According to r2SCAN on r2SCAN+rVV10 geometries, a surface Ru atom (bonded to H, O and 9 Ru; 1.1 Å below the adsorbate-free surface's top heavy atom; one of 2 alike) beside reacted SiH3(NEt2) (split into C4H11NSi (on O and Ru) and 2 × H (on Ru)) on 0.25 ML O(hcp)/Ru(0001)-(2×2) (coverage 0.99 per nm²) (remark: other products may be lower) has a Bader charge on Ru in the ground state of 0.31 e and a QTAIM charge of Ru in the presence of the core hole, including the hole's charge of -0.01 e.